DFT-PBE run on V3Mn (space group Cmmm), -1.2% uniaxial strain along [001] finished: a-axis lattice constant = 2.938 Å, unit-cell parameter b = 4.263 Å, unit-cell parameter c = 8.044 Å, D_calc = 6.849 g/cm^3, average nearest-neighbor distance = 2.451 Å, minimum first-shell coordination distance d_min of Mn = 2.410 Å
DFT-PBEsol run on VFeO3 (space group R32, no. 155) finished: a-axis lattice constant = 4.988 Å, unit-cell parameter c = 13.60 Å, D_calc = 5.262 g/cm^3, average nearest-neighbor distance = 1.951 Å
DFT-r2SCAN run on Th2N2BrCl (space group P21/m, no. 11) finished: a-axis lattice constant = 7.362 Å, unit-cell parameter b = 4.093 Å, unit-cell parameter c = 8.193 Å, D_calc = 8.172 g/cm^3, average nearest-neighbor distance = 2.643 Å, conventional-cell β = 90.29 °
DFT-PBE run on KYGa2Sb2 (space group Pmm2, no. 25), under 3 GPa pressure finished: a-axis lattice constant = 3.979 Å, unit-cell parameter b = 4.248 Å, unit-cell parameter c = 9.480 Å, D_calc = 5.295 g/cm^3, average nearest-neighbor distance = 2.850 Å
PBE+U run on Li6V2CrF18 (space group C2/m) finished: a-axis lattice constant = 15.10 Å, unit-cell parameter b = 8.653 Å, unit-cell parameter c = 4.544 Å, conventional-cell β = 90.60 °
DFT-PBE run on Cd2SnGeO6 (space group R3, no. 146), (0001) in-plane biaxial strain of -0.5% finished: a-axis lattice constant = 5.456 Å, unit-cell parameter c = 13.75 Å, D_calc = 7.199 g/cm^3, average nearest-neighbor distance = 2.009 Å, minimum first-shell coordination distance d_min of Ge = 1.920 Å, longest Ge bond length in the first coordination shell = 1.965 Å
DFT-PBE run on Pb3C2Ge (space group P3m1, no. 156) finished: a-axis lattice constant = 3.986 Å, unit-cell parameter c = 10.31 Å, D_calc = 8.408 g/cm^3, average nearest-neighbor distance = 2.400 Å, minimum first-shell coordination distance d_min of C = 2.295 Å, longest C bond length in the first coordination shell = 2.412 Å
DFT-PBE run on Li2MnF6 (space group P-31c, no. 163), uniaxial strain ∥ [0001]: +1.5% finished: a-axis lattice constant = 4.987 Å, unit-cell parameter c = 9.151 Å, D_calc = 3.080 g/cm^3, average nearest-neighbor distance = 1.891 Å, minimum first-shell coordination distance d_min of Mn = 1.836 Å, longest Mn bond length in the first coordination shell = 1.836 Å
DFT-PBEsol run on Zn4S3Se (space group Pm, no. 6) finished: a-axis lattice constant = 6.292 Å, unit-cell parameter b = 3.831 Å, unit-cell parameter c = 6.640 Å, D_calc = 4.531 g/cm^3, average nearest-neighbor distance = 2.332 Å, conventional-cell β = 90.02 °
DFT-PBEsol run on rutile MnO2, uniaxial strain ∥ [110]: +0.75% finished: a-axis lattice constant = 4.394 Å, unit-cell parameter c = 2.824 Å, D_calc = 5.295 g/cm^3, average nearest-neighbor distance = 1.867 Å, minimum first-shell coordination distance d_min of O = 1.865 Å, longest O bond length in the first coordination shell = 1.892 Å; vs observed: unstrained MnO2 (pyrolusite, P42/mnm): a = 4.388, c = 2.865 Å (298 K, X-ray diffraction), density = 5.03 g/cm³ (298 K)
DFT-PBE run on zircon-type GdVO4, (110) in-plane biaxial strain of -2% finished: a-axis lattice constant = 7.307 Å, unit-cell parameter c = 6.250 Å, D_calc = 5.423 g/cm^3, average nearest-neighbor distance = 1.827 Å, minimum first-shell coordination distance d_min of V = 1.719 Å, longest V bond length in the first coordination shell = 1.719 Å; vs observed: unstrained GdVO4 (ZrSiO4 type, I41/amd): a = 7.18, c = 6.3 Å; unstrained GdVO4 (zircon, I41/amd): density = 5.48 g/cm³ (single crystal)
DFT-PBEsol run on WMoO6 (space group P4/mmm, no. 123), under 5 GPa pressure finished: a-axis lattice constant = 3.767 Å, unit-cell parameter c = 7.534 Å, D_calc = 5.835 g/cm^3, average nearest-neighbor distance = 1.882 Å
PBE+D3(BJ) run on Hf3ZrS8 (space group C2/m, no. 12), (100) in-plane biaxial strain of +3% finished: a-axis lattice constant = 23.57 Å, unit-cell parameter b = 3.719 Å, unit-cell parameter c = 6.433 Å, D_calc = 5.405 g/cm^3, average nearest-neighbor distance = 2.560 Å, minimum first-shell coordination distance d_min of S = 2.553 Å
PBE+U run on NiFeAlO4 (space group Imma, no. 74) finished: a-axis lattice constant = 5.823 Å, unit-cell parameter b = 6.045 Å, unit-cell parameter c = 8.244 Å
DFT-PBEsol run on GaAlO3 (space group Cm, no. 8), (001) in-plane biaxial strain of +1.5% finished: a-axis lattice constant = 12.25 Å, unit-cell parameter b = 3.026 Å, unit-cell parameter c = 5.677 Å, D_calc = 4.709 g/cm^3, average nearest-neighbor distance = 1.833 Å, minimum first-shell coordination distance d_min of O = 1.776 Å
DFT-PBE run on DyMnZn3 (space group Cmcm, no. 63) finished: a-axis lattice constant = 5.758 Å, unit-cell parameter b = 11.11 Å, unit-cell parameter c = 5.762 Å
DFT-PBEsol run on MnMg3SeTe3 (space group Amm2, no. 38), under 4 GPa pressure finished: a-axis lattice constant = 4.330 Å, unit-cell parameter b = 8.604 Å, unit-cell parameter c = 12.10 Å, D_calc = 4.345 g/cm^3, average nearest-neighbor distance = 2.586 Å, ⟨dNN⟩ (Mg site, 4-fold coordination) = 2.665 Å
DFT-PBE run on Sc2GaN3 (space group C2/m, no. 12) finished: a-axis lattice constant = 16.18 Å, unit-cell parameter b = 3.142 Å, unit-cell parameter c = 5.456 Å, D_calc = 5.076 g/cm^3, average nearest-neighbor distance = 2.189 Å, conventional-cell β = 108.0 °
DFT-PBEsol run on Sc5GaN6 (space group P4/mmm), +2% biaxial strain in the (001) plane finished: a-axis lattice constant = 3.209 Å, unit-cell parameter c = 13.12 Å, D_calc = 4.651 g/cm^3, average nearest-neighbor distance = 2.165 Å, minimum first-shell coordination distance d_min of N = 2.111 Å, longest N bond length in the first coordination shell = 2.269 Å
DFT-PBE run on Co3Pt3C (space group Fd-3m) finished: a-axis lattice constant = 11.19 Å
DFT-r2SCAN run on YLaCl6 (space group P-6, no. 174), (0001) in-plane biaxial strain of +2% finished: a-axis lattice constant = 7.612 Å, unit-cell parameter c = 4.122 Å, D_calc = 3.536 g/cm^3, average nearest-neighbor distance = 2.855 Å, minimum first-shell coordination distance d_min of Cl = 2.811 Å, longest Cl bond length in the first coordination shell = 3.479 Å
DFT-PBEsol run on ZrTaNb2N4 (space group Pmm2, no. 25) finished: a-axis lattice constant = 3.001 Å, unit-cell parameter b = 5.504 Å, unit-cell parameter c = 5.200 Å, D_calc = 9.940 g/cm^3, average nearest-neighbor distance = 2.196 Å, minimum first-shell coordination distance d_min of Ta = 2.194 Å
DFT-PBEsol run on Na4SrCS (space group P-6m2, no. 187) finished: a-axis lattice constant = 4.708 Å, unit-cell parameter c = 8.492 Å, D_calc = 2.278 g/cm^3, average nearest-neighbor distance = 2.705 Å
DFT-r2SCAN run on YCl3 (space group P63/m, no. 176), under 3 GPa pressure finished: a-axis lattice constant = 7.180 Å, unit-cell parameter c = 4.013 Å, D_calc = 3.619 g/cm^3, average nearest-neighbor distance = 2.769 Å, minimum first-shell coordination distance d_min of Y = 2.769 Å, longest Y bond length in the first coordination shell = 2.852 Å; vs observed: YCl3 (monoclinic, C2/m) at ambient pressure: density = 2.61 g/cm³ (298 K, X-ray density)